First-principles data

Calculations on brookite TiO2 with 2 Ce for Ti in 8 formula units (one quasi-random cell, stress-free) with r2SCAN+rVV10 (remark: this method missed its lab check; the rutile cell is partly reconstructed; these methods wrongly put other TiO2 phases below rutile; the brookite cell's phonons weren't tested) yield an energy relative to the rutile phase of -27.4 meV per formula unit. Calculations on gaseous SnCl2(OH) (name: dichloro(hydroxo)tin) with binary-encounter-Bethe (BEB) theory on Hartree-Fock orbitals with an ωB97M-V threshold (remark: not checked against measurements) yield a total electron-impact ionization cross section at 70 eV of 11.0 Å², a total electron-impact ionization cross section at 100 eV of 10.7 Å², a total electron-impact ionization cross section at 200 eV of 8.38 Å², a total electron-impact ionization cross section at 500 eV of 4.86 Å² and a total electron-impact ionization cross section at 1000 eV of 2.93 Å². With r2SCAN+rVV10, we obtain for perovskite CaZrO3 ((110) film at +2% biaxial strain, space group Pnma) (remark: not checked against measurements) a mean bond length of Ca of 2.449 Å, a shortest bond of Ca of 2.327 Å, an effective coordination number of Ca of 6.2, a largest displacement of Ca from its ideal site of 0.32 Å, a mean bond length of Zr of 2.105 Å and a shortest bond of Zr of 2.089 Å. With RPBE//rev-vdW-DF2, we obtain for AlH3(N(CH3)3) adsorbed on Al-terminated RuAl(100) precovered with 14.9 Al per nm² (cell cross-section 1.07 nm^2) (remark: the same calculation in rev-vdW-DF2 missed its lab check on clean surfaces; a bond is so stretched that an adsorbate may be little more than its pieces; an adsorbed state may be short-lived; the layer is metastable) an adsorption energy (negative if bound) of -0.32 eV and a change in adsorption energy from the clean surface (positive if weaker) of 0.96 eV. With rev-vdW-DF2//r2SCAN+rVV10, we obtain for the reaction O-H* + Si2Cl6 → O-Si(SiCl3)Cl2* + HCl on a-SiO₂ (4.1 OH/nm²) (simulation cell cross-section 1.45 nm²) (remark: not checked against measurements; one patch of a glass that a learned potential made; the slab has a lower form) a reaction energy (from the separated reactants to the adsorbed products) of -0.86 eV, a reaction energy (from the separated reactants to the separated products) of -0.49 eV and a desorption energy of the gaseous product of 0.37 eV. With RPBE on r2SCAN geometries, we obtain for Mo-for-Ta substitution in amorphous TaN (average over sites) (remark: not checked against measurements; a learned potential made the glass; other atoms move most in some hops; some hops don't start from their lowest state; the electronic state varies in some hops; sites were chosen for an easy hop of the host's atom) a barrier to hop into a neighbouring Ta vacancy of 1.04 eV. With PBEsol on rescaled r2SCAN geometries, we obtain for a freestanding nanowire (growth direction [100], diameter 0.81 nm) of ruthenium monosilicide (Pm3̄m) (wire stoichiometry Ru₆Si₆, 12 atoms in the 1D unit cell, temperature 300 K, axial current flow) (remark: not checked against measurements; functionals differ widely on its moments; its moments gain little, and may vanish with more k-points) a ballistic conductance of 6.14 G₀, a ballistic conductance per cross-sectional area of 0.935 ×10¹⁵ S/m², a ratio to the bulk's ballistic conductance per area of 2.06 and a ratio to the bulk's conductivity (at the same constant relaxation time) of 0.782. Calculations on tantalum monoarsenide (I4₁md) with r2SCAN meta-GGA (remark: not checked against measurements) yield a bulk ballistic conductance per area at 300 K (along [110]) of 0.0438 ×10¹⁵ S/m². Calculations on the electron-attachment-induced fragmentation of vapor-phase SiF₄ into SiF₃⁻ and neutral F with PBE0-D3(BJ)//ωB97X-D3(BJ) (remark: not checked against measurements) yield a thermochemical threshold energy at 0 K of 4.45 eV. With r2SCAN meta-GGA, we obtain for Cl at the Σ5 (001) twist GB in fcc Cu (Cu-site substitution at the site of greatest compression, GB area per solute 0.64 nm²) (remark: this method missed its lab check) a segregation energy from a substitutional site in bulk Cu (negative if bound) of -0.01 eV. With r2SCAN-D4//rev-vdW-DF2, we obtain for solid C6H20N4Si (SMILES CN(C)N[Si](C)(C)NN(C)C) (molecular crystal, sp. gr. P1̄, Z(primitive) = 2) (remark: the same calculation in rev-vdW-DF2 missed its lab check on differences between like compounds; melting and decomposition are ignored; a very soft mode may overstate the entropy and pressure) a log10 of the vapor pressure in Pa (-25 °C) of 1.0, a log10 of the vapor pressure in Pa (25 °C) of 3.9, a log10 of the vapor pressure in Pa (75 °C) of 5.9 and a sublimation temperature at a vapor pressure of 1 Torr of 265 K. With HSE06 hybrid DFT, we obtain for an N DB with two Si back bonds near the Si₃N₄/Al₀.₂₅Ga₀.₇₅N interfaces on the polar faces (Al₀.₂₅Ga₀.₇₅N(0001̄)/a-Si₃N₄, N face, interface 2, distance 3.4 Å into a-Si₃N₄) (remark: one site in one model) a net spin moment (charge state -1) of 0.00 μB, a length of the N atom's shortest bond, to Si (charge state -1) of 1.639 Å and an intrinsic atomic orbital (IAO) charge of the N atom (charge state -1) of -1.19 e. Calculations on an O atom (bonded to 2 In and 1 Zn at 1.97 to 2.07 Å) in In-Ga-Zn oxide (amorphous, 3:1:1 metal atomic ratio) (pristine, quenched model 2) with HSE06 on r2SCAN geometries (remark: such values missed their lab check; a learned potential made the glass) yield a quadrupole coupling C_Q of ¹⁷O of 4.51 MHz. With ωB97X-D3(BJ), we obtain for gaseous In(OH)2⁻ (singlet, anion of: dihydroxoindium) a shortest In-O distance (center to ligand) of 2.099 Å, a longest In-O distance (center to ligand) of 2.131 Å and a O-In-O angle of 90 degrees. With DD-r2SCAN, we obtain for Al on Sn's site next to F on O's site in rutile SnO2 (P42/mnm) (in its lowest form at each charge) (remark: not checked against measurements) a relaxation volume (charge +1, Fermi level at the valence band top) of -5.8 Å³ and a relaxation volume (charge +1, Fermi level at the conduction band bottom) of 2.9 Å³. With LAK on r2SCAN geometries, we obtain for an O atom (bonded to 1 In and 3 Zn; 2.63 Å from the defect) at interstitial H (charge -1; as a hydroxyl; nearest metals Zn at 2.3 Å, Zn at 2.4 Å, Zn at 2.5 Å, Zn at 2.7 Å and Zn at 2.9 Å) in amorphous indium zinc oxide with an atomic In:Zn ratio of 1:3 (remark: such values missed their lab check; a learned potential made the glass; it may ionize in a larger cell; metals trap two of the electrons, and in HSE06 such forms are almost never as stable as charge +1; includes a lasting rearrangement of the glass) a quadrupole coupling C_Q of ¹⁷O of 2.64 MHz. Calculations on the point defect Cu(Si) in zinc-blende GeSi (an ordered alloy, charge 0, spin 1/2, about Cs symmetry, nucleus: Ge with 1 Cu at 2.39 Å and 3 Si at 2.39 to 2.40 Å, with the most spin) with HSE06 hybrid DFT (remark: not the lowest state that a search found; not HSE06's ground state; probably depends on the cell's size; a mean over unlike nuclei or directions; sensitive to the k-mesh) yield a net spin on the atom (in its Voronoi cell) of 0.219 electrons, a net s spin on the atom (in its PAW sphere) of 0.020 electrons and a net p spin on the atom (in its PAW sphere) of 0.122 electrons. With harmonic transition-state theory on r2SCAN+rVV10//rev-vdW-DF2, we obtain for the reaction Ta((CH3)3CN)(N(CH3)2)2(NH3)* → Ta((CH3)3CN)(N(CH3)2)(NH3)* + N(CH3)2* on N-terminated ε-TaN(10-11) (remark: the same calculation in rev-vdW-DF2 missed its lab check on barriers; the barrier may be too low, as DFT didn't follow the whole path) a log10 of the forward rate constant in s⁻¹ (200 °C) of 7.4, a log10 of the forward rate constant in s⁻¹ (300 °C) of 8.6, a log10 of the forward rate constant in s⁻¹ (400 °C) of 9.4 and a log10 of the backward rate constant in s⁻¹ (300 °C, per site at unit coverages) of -2.3. With ωB97M-V/SMD//B3LYP-D4, we obtain for the second intermediate in the aqueous cleavage of the Si-N bond of Si(NH2)2-NH in the ring Si(NH2)2NH(SiH2NH) (a cluster model of silicon nitride) by water (3 further explicit waters, in pure water, associative path; at this point: adduct) a Si-N Wiberg bond order (bond to the leaving group) of 0.38, an intrinsic atomic orbital charge on the central Si of 1.73 e, an intrinsic atomic orbital charge on the leaving N of -0.97 e and a Si-O Wiberg bond order (new bond) of 0.75. With rev-vdW-DF2, we obtain for atomic P on Ir(111) a net Bader charge on the adsorbate of 0.22 e, a work function change on adsorption (one adsorbate per 1.03 nm²) of -0.10 eV and a highest harmonic wavenumber of the adsorbate of 372 cm-1. With r2SCAN meta-GGA, we obtain for an O atom (bonded to 1 In and 2 Ga; 3.49 Å from the defect) at an O vacancy holding one H (charge -1; as H on metal; the missing O was bonded to 1 In and 2 Zn; nearest metals Zn at 1.9 Å, In at 2.2 Å, Zn at 2.4 Å, Ga at 3.0 Å and Zn at 3.5 Å) in glassy InGaZnO₄ (remark: such values missed their lab check; a learned potential made the glass; metals trap two of the electrons, and in HSE06 such forms are almost never as stable as charge +1) a quadrupole coupling C_Q of ¹⁷O of 3.63 MHz and a field-gradient asymmetry η of 0.38. With r2SCAN-D4//ωB97X-D3(BJ), we obtain for the electron-attachment-induced cleavage of vapor-phase WFCl₄ into neutral WFCl₃ and the atomic chlorine anion (remark: not checked against measurements) a thermochemical threshold energy at 0 K of -0.30 eV. With r2SCAN+rVV10, we obtain for a free-standing (100) film of 6 cation layers cut from polar orthorhombic (Pca21) HfO2 (polar axis c, with 2 × (O added as a peroxide) on each face per 25 Å² cell) (remark: not checked against measurements) a polar displacement in the film's middle as a share of the bulk's (along the bulk's direction) of 90 %, a polar displacement of the cations relative to the anions in the film's middle (in-plane magnitude) of 0.259 Å and a polar displacement of the cations relative to the anions in the film's middle (out-of-plane magnitude) of 0.000 Å. Calculations on a surface Zn atom (bonded to 3 O, and to Cl of the adsorbate; 1.1 Å below the adsorbate-free surface's top heavy atom; one of 2 alike) beside the adsorbed product of the step O-H* + ZrCl4 → O-ZrCl3* + HCl on hydroxylated w-ZnO(0001) with a bridging OH coverage of 5.6 nm⁻² (areal coverage of 0.92 per square nanometer) with r2SCAN ΔSCF on r2SCAN+rVV10 geometries (remark: its lab check passed, but had no case like this; the slab has an unscreened polarization field; the product may have lower forms) yield a final-state (screening) part of the Zn 2p3/2 shift (relative to the substrate's own line) of 0.23 eV.